Simulation summary

Calculations on ordered W0.75Mo0.25O3 (I4mm) (at 12 GPa) with DFT-LDA yield a theoretical band gap of 0.37 eV.
With r2SCAN0, we obtain for CsScO2 (R-3m) a theoretical band gap of 4.66 eV.